Computed values

Task: estimate the PET-OMat-S (machine-learned potential) result for a (10-10)-oriented surface of L11 NiCu (5.0 Å film).
Answer: surface energy γ 2.07 J m⁻²

Task: estimate the rSCAN result for a (010)-oriented surface of orthorhombic BaCl2 (space group Pnma, #62) (7.0 Å film) (remark: doubtful: it includes the strain energy of another functional's geometry).
Answer: surface energy γ 0.36 J m⁻²

Task: estimate the PET-OMAD-S (machine-learned potential) result for a (010)-oriented surface of CSi2 (space group C2/m, #12) (9.7 Å film).
Answer: surface energy γ 1.43 J m⁻²

Task: estimate the GGA-PBE result for the (110) surface of stishovite (SiO2) (space group P42/mnm) (11.9 Å film) (remark: doubtful: it includes the strain energy of another functional's geometry).
Answer: surface energy γ 1.05 J m⁻²
In experiments on SiO2 (amorphous), the mean surface energy is 0.26 J/m² (siloxane (Si-O-Si) surface).

Q: What does SevenNet-l3i5 (machine-learned potential) give for the (11-20) surface of NiCdZnSn (space group P3m1) (4.2 Å film)?
A: The surface energy γ is 0.69 J m⁻².

Task: estimate the GGA-PBE result for a (100)-oriented surface of AuSn2Sb2 (space group Aea2, #41) (13.1 Å film) (remark: doubtful: it includes the strain energy of another functional's geometry).
Answer: surface energy γ 0.24 J m⁻²

Task: estimate the LDA result for a (110)-oriented surface of TaW (space group Pm-3m, #221) (9.2 Å film) (remark: doubtful: it includes the strain energy of another functional's geometry).
Answer: surface energy γ 3.25 J m⁻²

Task: estimate the RPBE result for a (100)-oriented surface of Ti2AlAs (space group Imm2, #44) (6.9 Å film) (remark: doubtful: it includes the strain energy of another functional's geometry).
Answer: surface energy γ 1.28 J m⁻²

Q: What does GGA-PBEsol give for a (010)-oriented surface of Ag2CuSn (space group P21/m, #11) (9.1 Å film)?
A: The surface energy γ is 0.81 J m⁻².

Q: What does WC give for a (001)-oriented surface of WMo2Si6 (space group C222, #21) (19.8 Å film) (remark: doubtful: it includes the strain energy of another functional's geometry)?
A: The surface energy γ is 2.20 J m⁻².

Q: What does SevenNet-l3i5 (machine-learned potential) give for a (11-20)-oriented surface of FePd (space group R-3m, #166) (5.4 Å film)?
A: The surface energy γ is 1.59 J m⁻².

Q: What does MS2 give for a (100)-oriented surface of rutile SnO2 (12.1 Å film) (remark: doubtful: it includes the strain energy of another functional's geometry)?
A: The surface energy γ is 1.40 J m⁻².